First-principles data

Calculations on neutral antisite titanium on the ruthenium sublattice (Ti$_{Ru}$) (site 2 of 2) in TiRu$_3$O$_8$ [#10] (calculated in a cell of 48 atoms) with DFT-PBEsol yield a density of states within about 0.4 eV of the Fermi energy of 0.641 states/eV per atom. With vdW-DF3-opt2, we obtain for the (10-10) surface of MoPd2Au2 [P-3m1] (4.8 Å film) a density of states within about 0.2 eV of the Fermi energy of 0.599 states/eV per atom.